Computed values

At the RPBE//rev-vdW-DF2 level, the dissociation of adsorbed WH2 into adsorbed WH and H on W(110) shows an activation energy from the adsorbed reactant of 0.59 eV. At the rev-vdW-DF2 level, Ti(C2H5)Cl3 adsorbed on Al-terminated Al3Ti(110) shows a shortest titanium-titanium bond from adsorbate to surface of 2.74 Å, a shortest adsorbate-to-substrate Ti–Al bond distance of 2.77 Å, a shortest adsorbate-to-substrate C–Al bond distance of 2.16 Å, a shortest adsorbate-to-substrate Cl–Al bond distance of 2.34 Å, a d_Ti–C of the adsorbed species of 2.39 Å and a d_Ti–H of the adsorbed species of 2.09 Å. At the r2SCAN level, Tc on Al's site in α-Al2O3 in R-3c (charge -2, atom: O with 3 Al at 1.77 to 1.89 Å and 1 Tc at 2.15 Å, 2.1 Å from the defect) shows a net Bader charge on O in the ground state of -1.61 e and a change in O Bader charge relative to the perfect crystal of 0.06 e. At the optB88-vdW//rev-vdW-DF2 level, the reaction Mo(Cp)* → Mo* + (Cp)* on Si-terminated hexagonal MoSi2(10-11) (remark: the same calculation in rev-vdW-DF2 missed its lab check; only an estimate, as no saddle converged) shows an activation energy from the adsorbed reactant of 2.50 eV. According to r²SCAN on r²SCAN+rVV10 geometries, one NH3 molecule in amorphous organosilica (SiCOH) with a quarter of its siloxane linkages replaced by Si-CH2-Si (represented by Si32C16O48H32) (at one cell's bottleneck, centred 0.84 Å from the nearest atom of the undisturbed glass, closest contact H to H 1.97 Å) (remark: not checked against measurements; the glass is a bond-switching model; what the saddle joins is unconfirmed; a lower path may be missing; the top is approximate, as no saddle converged) has a bottleneck energy of the easiest permeation path through the glass, relative to the permeant in vacuum of 0.97 eV and an overall diffusion barrier along the optimal minimum-energy path (MEP) through the glass, referenced to the lowest-energy site of 1.27 eV. At the rev-vdW-DF2//r²SCAN+rVV10 level, Mo(CO)6 adsorbed on a full inhibitor layer of trimethoxy(propyl)silane (bound by Si(nPr)(OMe)3 → SiC5H13O2* + CH2O* + ½ H2; 2.0 per nm²), less one molecule per cell, on bare Mo(110) (1.54 nm² cell) (remark: not checked against measurements; the adsorbed molecule has taken so much charge that it has all but reacted; the inhibitors move aside, over an unknown barrier) shows a molecular ΔE_ads (negative for binding) of -4.97 eV. At the r²SCAN+rVV10//rev-vdW-DF2 level, the dissociation of adsorbed CHCO into adsorbed CHC and O on Ru(0001) (remark: the same calculation in rev-vdW-DF2 missed its lab check) shows an activation energy from the adsorbed reactant of 1.39 eV. At the PBEsol on r²SCAN+rVV10 geometries level, an m-ZrO2 (111) slab in vacuum (P21/c, 8 cation layers) (with 4 H2O taken up on each face per 49 Å² cell) (remark: not checked against measurements; sensitive to the arrangement of H) shows an absolute difference in E_vac between the top and bottom surfaces of 0.00 eV. At the r²SCAN molecular dynamics level, the recoil ejection of S from the surface of 1L-WS2 (kick 25° from the outward normal at a random open azimuth to the S atom, which has 3 S-W bonds to the surface and is outermost, 1.39 nm² cell at 0 K, one trajectory after a recoil of 6.614 eV) shows an out-of-plane kinetic energy of the sulfur atom at 234.42 fs of 0.08 eV. At the optB88-vdW//r²SCAN+rVV10 level, the reaction [C2H5O]* + MoCl5 → Cl* + [C2H5O]MoCl4 at a full inhibitor layer of ethanol (bound by EtOH + OH* → C2H5O* + H2O; 5.6 per nm²) on Cu2O(100) with 5.6 bridging OH per nm² (a model of copper's native oxide) (1.43 nm² cell) (remark: not checked against measurements; from a constrained structure, not a true saddle; the adsorbed precursor is ionized, so this holds only at about one per cell) shows a reaction barrier from the adsorbed state of 1.12 eV. At the HSE06 on r²SCAN geometries level, Be on In's site at the P core of the 30° Shockley partial in InP in F-43m (Burgers vector 1/6⟨112⟩, line along ⟨110⟩, glide plane (111), core structure: glide set, with its core atoms paired along the line, one defect per 16.7 Å of line) (remark: not checked against measurements) shows a thermodynamically stable defect charge state at the core, midgap Fermi level of -1 e and a most stable charge state in the bulk with the Fermi level at mid-gap of -1 e. According to ωB97M-V/SMD//B3LYP-D4 with no outer waters, the aqueous conversion of [Hf(SO4)(H2O)7]²⁺ (square antiprismatic, singlet, ligand bound by 1 sulfuryl O) to [Hf(SO4)(H2O)6]²⁺ (dodecahedral, singlet, ligand bound by 2 sulfuryl O) (balanced by liquid water; ligand, in any protonation state: sulfate) (remark: not checked against measurements) has a standard Gibbs free energy change at 25 °C of -13.7 kJ mol⁻¹. According to HSE06-D3(BJ)//r²SCAN+rVV10, the etch step CH2F2(g) → CH2F (on 1 N) + F (on 1 Ga) (CH2F2 breaking its C-F bond) on bare GaN(10-10) (0.99 nm² cell) (remark: not checked against measurements) has an adsorption energy of the pre-reaction complex (negative if exothermic) of -0.58 eV and a product energy minus the sum of the isolated reactant energies of -2.63 eV. At the ωB97M-V//ωB97X-D3(BJ) level, the gas-phase ion-pair formation e⁻ + AsF2Cl → AsF2⁺ + Cl⁻ + e⁻ (remark: not checked against measurements) shows a minimum energy thermochemically required for the reaction at 0 K of 8.91 eV. According to r²SCAN (VASP), sulfur occupying the carbon site at a fault with the (4,1) stacking sequence on the (0001) plane of CSi in #186 (4H polytype, Zhdanov numbers counted towards the Si face, charge 0) (remark: the charge may not stay on the guest) has a relaxation volume far from the fault of 11.2 Å³. At the r²SCAN+rVV10 level, one Ga atom on free-standing pristine monolayer 1H-MoS2 (remark: this method missed its lab check) shows a binding energy at the global-minimum site with respect to the free atom, positive if bound of 1.42 eV, a transition-state energy relative to the isolated atom, for passage through the sheet of 3.57 eV, an energy at the most stable site relative to bulk Ga of 1.61 eV and a transition-state energy for passing through the sheet, relative to bulk Ga of 6.60 eV. At the LAK on r²SCAN geometries level, an O atom (bonded to 2 In and 1 Ga; to 3 In and 1 Ga without the defect; 2.47 Å from the defect) at an O vacancy (charge +2; the missing O was bonded to 2 In and 1 Zn; nearest metals In at 2.5 Å, In at 2.5 Å, Zn at 2.6 Å, Ga at 2.7 Å and Ga at 3.4 Å) in amorphous In-Ga-Zn oxide (In:Ga:Zn = 2:1:1) (remark: such values missed their lab check; a learned potential made the glass) shows a nuclear quadrupole coupling constant C_Q of ¹⁷O of 4.05 MHz. According to B3LYP-D4/C-PCM, the third transition state in the aqueous cleavage of the Ge-Si bond of GeH(SiH3)F-SiH3 (a cluster model of SiGe) by water (3 further explicit waters, in pure water, associative path; at this point: 2 H transfers) has a Ge–Si distance to the leaving group of 4.125 Å and an imaginary frequency magnitude of 1054 cm⁻¹. At the ωB97M-V/C-PCM//B3LYP-D4 level, the aqueous reaction HF + InCl2(AsH2)(H2O) → AsH3 + InFCl2(H2O) (undissociated molecules at 1 mol/L in pure water, no explicit solvent) (remark: checked against only a few measurements) shows a reaction free energy at 25 °C of 18.4 kJ mol⁻¹. At the r²SCAN+rVV10//rev-vdW-DF2 level, Al(CH3)2Cl2 adsorbed on Al/Rh-terminated RhAl(110) (remark: the same calculation in rev-vdW-DF2 missed its lab check) shows a formation energy relative to Al(s), CH4(g), HCl(g) and H2(g) of -2.53 eV. According to binary-encounter-Bethe (BEB) theory on Hartree-Fock orbitals with an ωB97M-V threshold, gaseous InMe3(SMe2) (name: (dimethyl sulfide)trimethylindium) (remark: not checked against measurements) has a peak total electron-impact ionisation cross-section of 22.9 Å² and an electron ionization (EI) cross-section peak energy of 72 eV. At the HSE06 (relaxed in HSE06) level, interstitial molecular O2 in amorphous In-Ga-Zn-O with In:Ga:Zn of 2:3:1 (at a site beside a void where it rests at charge 0 as a triplet O2 molecule, with O bonded to In at 2.53 Å, and O bonded to no metal) (remark: a learned potential made the glass; not checked against measurements, and a related check on crystals missed; one site in one model) shows a (2-/0) transition level below the conduction band of 0.84 eV, a (-/0) acceptor level below the conduction band of 0.99 eV and a (2-/-) double acceptor level below the conduction band of 0.69 eV. According to RPBE//rev-vdW-DF2, ZrBr3 adsorbed on Si-terminated ZrSi2(021) (axes c < a < b) (remark: the same calculation in rev-vdW-DF2 missed its lab check) has a binding energy to the surface (negative if bound) of -2.03 eV and a formation energy relative to Zr(s), HBr(g) and H2(g) of -5.00 eV. At the rev-vdW-DF2 level, the band of the Si-H stretch of SiH bonded to Ge and two Si (one mode per cell) at the reacting site before the step Cl* + H* → HCl(g) (at two bonded surface atoms (Si-Cl and Ge-H)) on otherwise H-saturated Si(110) surface (1.3 nm² cell) shows an average bond length for the stretching mode of 1.506 Å. According to PBE0-D3(BJ)//ωB97X-D3(BJ), the gas-phase ion-pair formation e⁻ + RhCp(CO)(N2) → RhCp(CO)⁻ + N2⁺ + e⁻ (remark: not checked against measurements) has a minimum energy thermochemically required for the reaction at 0 K of 15.38 eV. According to LAK, LaRhZn in #62 (r2SCAN structure, axes b < a < c) has a Sharvin conductance per unit area through the (111) plane of 0.374 ×10¹⁵ S/m². According to transition-state theory on r²SCAN+rVV10, an isolated Ru adatom on Ta(110) with 0.25 ML of Ru substituted into the surface layer (remark: not checked against measurements; the added element's arrangement is assumed; the prefactor is assumed, and may be tenfold off) has a Γex per path for adatom exchange with a surface atom at 25 °C of 0.40 s⁻¹, a Γex per path for adatom exchange with a surface atom at 100 °C of 140 s⁻¹, a Γex per path for adatom exchange with a surface atom at 250 °C of 110000 s⁻¹ and a Γex per path for adatom exchange with a surface atom at 400 °C of 4.4e+06 s⁻¹. According to harmonic transition-state theory on optB88-vdW//rev-vdW-DF2, CH3C(O)CHC(CH2)O_ad → CH3C(O)CHCCH2_ad + O_ad on PtSi (011) (Si-terminated, axes b < a < c) (remark: the same calculation in rev-vdW-DF2 missed its lab check on barriers) has a lg(k_fwd/s⁻¹) at 200 °C of 0.0, a lg(k_fwd/s⁻¹) at 300 °C of 2.5 and a lg(k_fwd/s⁻¹) at 400 °C of 4.2. At the r²SCAN+rVV10 level, the reaction Si-N + NH3 → Si-NH2 + H-N of one molecule with one Si-N bond in glassy Si2N2O (at one 1.87 Å bond picked for a low product, with the attacked Si bonded to 1 O and 3 N, and the leaving N to 3 Si at angles of 89° and 153° to the bond) (remark: a learned potential made the glass) shows a ZPE correction to the energy of the reactant complex (relative to the isolated molecule and pristine glass) of 0.16 eV and a ΔE_ZPE for the reaction (starting from the free gas and the empty glass) of 0.13 eV. At the r²SCAN + T-matrix and Boltzmann transport level, the point defect Mg_Ga in GaInO4Zn in #160 (ordered model, charge -1, no free-carrier scattering, averaged over directions) (remark: this method missed its lab check on dopants that give free carriers; the defect's scattering is probably a little low; the real, disordered material conducts heat much less well) shows a defect concentration at which κ_latt(300 K) is 10% below its defect-free value of 2.9e+20 per cm³. At the LAK on r²SCAN geometries level, a Ga atom (neighbours O at 1.81, 1.85, 1.93 and 1.97 Å; nearest metal Ga at 3.07 Å; 2.13 Å from the defect) at an O vacancy (charge +1; the missing O was bonded to 1 Ga and 3 Zn; nearest metals Zn at 1.9 Å, Zn at 2.0 Å, Zn at 2.1 Å, Ga at 2.1 Å and Ga at 3.2 Å) in non-crystalline Ga-Zn oxide of metal composition Ga:Zn = 1:1 (remark: a learned potential made the glass; this form is never the stable one in HSE06) shows a s-projected atomic spin population (PAW sphere) of 0.001 electrons, a l = 1 projected spin population in the atom's PAW augmentation sphere of 0.001 electrons and a d contribution to the atomic spin moment inside the PAW sphere of 0.002 electrons. According to transition-state theory on rev-vdW-DF2//r²SCAN+rVV10 (no better than guessing on published processes), the initial uptake of BCl3 with no inhibitor on adsorbate-free Ge(100) with dimers buckled in a p(2×2) pattern relative to a-SiO2 (OH coverage 4.1 nm⁻²) (precursor at 10 Pa) (remark: this method missed its lab check on sticking probabilities; first steps on ideal surfaces, not a film's selectivity; one patch of a glass that a learned potential made; the limits are for a further step that takes 1 s or no time; the slab has a lower form; this approach missed its lab check on selectivity; uptake on bare Ge may be too low) has a lower bound on log10 of the uptake rate on bare germanium relative to SiO2 at 400 °C of -6.4, a lower bound on log10 of the uptake rate on bare germanium relative to SiO2 at 500 °C of -7.1, a lower bound on log10 of the uptake rate on bare germanium relative to SiO2 at 600 °C of -7.6, a log10 uptake rate ratio (bare Ge/SiO2, 400 °C, upper bound) of 1.3, a log10 uptake rate ratio (bare Ge/SiO2, 500 °C, upper bound) of 1.7 and a log10 uptake rate ratio (bare Ge/SiO2, 600 °C, upper bound) of 1.9.